* GeSeS (P-4m2), 2 + 2 superlattice: r²SCAN+D3(BJ) m$_e$* 0.19 m0
* Ni$_2$BC (Amm2, no. 38), superlattice with 1/1 periodicity: PBEsol D(E) averaged from about 0.4 eV below to about 0.4 eV above E$_F$ 0.495 states/eV per atom, Voigt–Reuss–Hill shear modulus 49.02 GPa, Young's modulus (Voigt–Reuss–Hill average) 138.7 GPa, highest Γ-point phonon frequency of the simulation cell 992.9 cm⁻¹, polycrystalline Poisson's ratio ν (Hill average) 0.414, polycrystalline longitudinal sound velocity 6.729 km/s